First-principles data

Task: estimate the HSE06 hybrid DFT result for C substituting for P in Ag3PSe4 (Pmn21) (1 in 4).
Answer: computed widest band gap in the vicinity of the Fermi level 1.308 eV and computed electronic gap between occupied and empty levels 0.000 eV

Q: What does PET-OMAD-S (machine-learned potential) give for Al5GaN2As4 (Cm)?
A: The enthalpy of formation is -0.38 eV/atom.

Task: estimate the HSE06 hybrid DFT result for SrCu$_{2}$In$_{5}$ (001) (C2/m) (4.0 Å film).
Answer: work function Φ 4.10 eV

Q: What does r2SCAN+SOC give for a neutral Pd$_{Sn}$ center (site 2 of 2) in Pd$_{12}$Sn$_{3}$Bi (P4/mmm) (32-atom cell)?
A: The average DOS within approximately ±0.4 eV of the Fermi level is 0.566 states/eV per atom.

Q: What does DFT-LDA give for Sc$_{2}$AgGa$_{2}$ (P4/mbm)?
A: The average DOS within approximately ±0.4 eV of the Fermi level is 0.659 states/eV per atom.

Q: What does r2SCAN meta-GGA give for a sheet of RhSbSe4?
A: The ionization potential (IP) is 5.86 eV.

Q: What does HISS give for half-Heusler NaCdAs?
A: The computed bandgap energy is 0.52 eV.

Q: What does HSE06 hybrid DFT give for a slab model of the (001) surface of Mg$_{5}$TiIr$_{6}$ (about 13 Å thick ({110} on the underlying cubic axes), with Zn for the outermost Mg)?
A: The computed bandgap energy is 0.00 eV.